First-principles data

Crystal & Symmetry & Case & Method & Remark & Result & measured \\
\hline
MgCdZn2S4 & Cm & - & GGA-PBEsol & - & heat of formation -0.91 eV per atom & - \\
Nb₂W₂S₅Te₂Se & Pm, no. 6 & - & LDA & doubtful: it includes the strain energy of another functional's geometry & enthalpy of mixing ΔH_mix from the Pm end members Nb₂W₂S₅Se₃ and Nb₂W₂S₅Te₃ 0.224 meV per atom & - \\
MgCd₃ZnTe₅ & Cm, no. 8 & Mg_Cd⁰ (site 2 of 3), 30-atom supercell & HSE06@PBE & - & theoretical largest energy gap near the Fermi level 2.034 eV; theoretical energy gap between occupied and unoccupied states 2.034 eV & - \\
CdCuS₂(112̄0) & P3m1, no. 156 & 3.8 Å slab & GGA-PBEsol & - & mean nearest-neighbor separation 2.223 Å; slab thickness d between the centres of the outermost atoms 2.984 Å; shortest interatomic contact 2.141 Å & - \\
Al₂AsBi(112̄0) & R3m, no. 160 & 4.2 Å slab & HSE & - & theoretical energy gap 2.14 eV & - \\
KInTe₂ & I4/mcm, no. 140 & - & mBJ & - & effective mass of electrons 0.35 m_e & - \\
CrVO₃ & R3c, no. 161 & Cd_V, sublattice concentration 1/8 & r²SCAN & - & density of electronic states g(E) within roughly 0.4 eV on either side of the Fermi level 0.239 states/eV per atom; electron spin polarization in an energy window around E_F -99.94 %; net μ_spin per cell 11 μ_B; largest local spin magnetic moment μ_spin 2.350 μ_B & - \\
W3MoSe4Te4 & Pm & - & PBE+D3(BJ) & - & a-axis length 5.840 Å; length of lattice vector b 3.387 Å; lattice parameter c 13.40 Å; ρ 9.239 g/cc; mean nearest-neighbor separation 2.592 Å; angle between the a and c axes of the conventional cell 91.63 degrees & - \\
HfTiSi4 & F222 & Mo substituting for Hf, 1 in 6 & GGA-PBEsol & - & a-axis length 4.853 Å; length of lattice vector b 8.329 Å; lattice parameter c 8.650 Å; mean dopant-site bond length (CN = 10) 2.669 Å; per-atom volume change ΔV/V_0 -1.635 % & - \\
Ti₂SiO₆ & C2, no. 5 & - & MACE-MPA-0 (machine-learned potential) & - & heat of formation -3.09 eV per atom & - \\
Th2S3-type titanium sesquioxide(001) & - & 8.2 Å slab & GGA-PBE & - & mean nearest-neighbor separation 1.953 Å; slab thickness d between the centres of the outermost atoms 7.366 Å; shortest interatomic contact 1.847 Å & - \\
MgZn₄O₅ & Cm, no. 8 & - & GGA-PBE & - & theoretical largest energy gap near the Fermi level 1.141 eV; theoretical energy gap between occupied and unoccupied states 1.141 eV & Zn0.8Mg0.2O (alloy, wurtzite, P63mc): optical gap 3.75 eV (film, 300 K, nominal composition, Mg fraction 0.1725 by EDX, Tauc plot of absorption) \\
AgCu & C2/m, no. 12 & - & r²SCAN & - & density of electronic states g(E) within roughly 0.2 eV on either side of the Fermi level 0.281 states/eV per atom; Fermi-surface average of v_F 10.44 10⁵ m/s & - \\
NbZrO₄ & P4̄m2, no. 115 & N_O (next to 2 Zr), sublattice concentration 1/16 & GGA-PBE & doubtful & density of electronic states g(E) within roughly 0.4 eV on either side of the Fermi level 0.389 states/eV per atom & - \\
Ti2HfCN2 & I4/mmm & (110) surface, 4.4 Å film & RPBE & doubtful: it includes the strain energy of another functional's geometry & γ_surf 1.23 J/m^2 & - \\
InGaSe₂ & R3m, no. 160 & atomically thin sheet, 1 layer thick & r2SCAN+D3(BJ) & doubtful & E_vac − E_VBM 6.11 eV & - \\